Calculated properties

When AuTi₂ScN [P4/mmm] is calculated with r2SCAN, the unscreened plasma energy of free electrons is 2.37 eV, the lowest plasmon is 13.69 eV, the sunlight absorbed by an opaque piece is 47 %, the daylight through a 10 nm film is 24 % and the mean interband ε2 from 800 to 2500 nm is 29.